We ran r²SCAN on Sc6PoO12 (R-3) and found that its calculated energy band gap is 2.4 eV. When C15H16N5O3 (P-1) is calculated with HSE06, the calculated energy band gap is 2.2 eV.